First-principles data

According to DFT-HSE06, V_O + H near the interface of m-HfO2(001) on amorphous SiO2 (at a depth of 0.7 Å in monoclinic HfO2 from interface 1) (remark: one site in one model; a metastable level; includes a wider rearrangement of the stack; its rebonding leaves an atom further out short of a bond; this method missed its lab check) has a (+1/0) charge transition level above the VBM of monoclinic HfO2 of 4.99 eV and a (0/-1) charge transition level above the VBM of monoclinic HfO2 of 4.52 eV.